Calculated properties

compound; space group; case; method; remark; result
HfZrO4; Pc; F on O's site, on the O site with 1 Hf + 2 Zr neighbours at a mean 2.11 Å, net spin 0 μB at charge +1 and 1 μB at charge 0, in a metastable form at charge +1; DD-r2SCAN; such values missed their lab check; "structural relaxation energy of the q = +1 state from the atomic positions of the q = 0 state 1.04 eV; Huang–Rhys factor S for relaxation in charge state +1 from the geometry of charge state 0 21; ħω_eff, charge state q = +1, along the +1/0 configuration coordinate 43 meV; ħω_eff, charge state q = 0, along the +1/0 configuration coordinate 39 meV"
alpha-quartz silica; P3_221, no. 154; complex formed by hydrogen in an interstitial position and phosphorus at the silicon position, net spin 0 μB at charge 0 and 1 μB at charge -1; HSE06 hybrid DFT; "one charge is never the lowest (negative U); from an extrapolated curve; such values missed their lab check"; structural relaxation energy of the q = -1 state from the atomic positions of the q = 0 state 3.18 eV